Calculated properties

Calculations on the neutral Cl vacancy in TcRb₂Cl₆ (Fm3̄m, No. 225) (supercell of 36 atoms) with r2SCAN yield a near-Fermi-level density of states (DOS, window half-width ≈ 0.4 eV) of 0.891 states/eV per atom.
With PBEsol, we obtain for a Mn-for-Cr substitution (next to 3 Al and 9 Cr) in α-Al₈Cr₅ (R3m, No. 160) (1 in every 10 substituted) a near-Fermi-level density of states (DOS, window half-width ≈ 0.4 eV) of 0.824 states/eV per atom, a spin polarization near the Fermi level of -1.30 %, a net spin magnetic moment per cell of 3.365 μB and a maximum local spin moment of 0.760 μB.
With rev-vdW-DF2, we obtain for Sn₂Al₃CoSc₃ (P31m, No. 157) a near-Fermi-level density of states (DOS, window half-width ≈ 0.4 eV) of 0.461 states/eV per atom.
Calculations on a Zr-for-vanadium substitution in 211 MAX phase AlV₂C (1 in every 16 substituted) with HSE06 yield a near-Fermi-level density of states (DOS, window half-width ≈ 0.4 eV) of 0.394 states/eV per atom.
With PBEsol, we obtain for Mg6Sn5Bi (Immm) a near-Fermi-level density of states (DOS, window half-width ≈ 0.4 eV) of 0.443 states/eV per atom, a GH of 11.44 GPa, a Young's modulus (Voigt–Reuss–Hill average) of 31.85 GPa, a polycrystalline Poisson's ratio ν (Hill average) of 0.392, a polycrystalline longitudinal sound velocity of 3.419 km s⁻¹ and a polycrystalline transverse sound velocity of 1.438 km s⁻¹.
Calculations on a Li-for-Cu substitution (site 5 of 6) in Al₃Cu₆Co (P3m1, No. 156) (Li doping level: 4.17%) with r2SCAN yield a near-Fermi-level density of states (DOS, window half-width ≈ 0.4 eV) of 0.336 states/eV per atom, a spin polarization near the Fermi level of -15.26 %, a net spin magnetic moment per cell of 4.955 μB and a maximum local spin moment of 1.449 μB.
With SG4, we obtain for Pd substituting for Ni (site 2 of 3) in Y2Ni4GeSb3 (C222) (1 in 12) a near-Fermi-level density of states (DOS, window half-width ≈ 0.4 eV) of 0.449 states/eV per atom.
With PBEsol, we obtain for ZnCuPt₂ (P4/mmm, No. 123) a near-Fermi-level density of states (DOS, window half-width ≈ 0.4 eV) of 0.584 states/eV per atom.
With PBEsol, we obtain for the neutral Au vacancy in Bi₃Au₃Ba (P6₃/m, No. 176) (supercell of 28 atoms) a near-Fermi-level density of states (DOS, window half-width ≈ 0.4 eV) of 0.410 states/eV per atom.
With PBEsol+D3(BJ), we obtain for Si substituting for Al in InGaAlSb3 (Amm2) (1 in 4) a near-Fermi-level density of states (DOS, window half-width ≈ 0.4 eV) of 0.384 states/eV per atom.
With vdW-DF3-opt2, we obtain for a neutral Cd interstitial in CdKCs₂F₆ (C2/m, No. 12) (supercell of 30 atoms) a near-Fermi-level density of states (DOS, window half-width ≈ 0.4 eV) of 0.388 states/eV per atom.
With SCAN+rVV10, we obtain for a C-for-N substitution (site 2 of 2) in InHf₄N₃ (P6₃/mmc, No. 194) (1 in every 18 substituted) a near-Fermi-level density of states (DOS, window half-width ≈ 0.4 eV) of 0.223 states/eV per atom.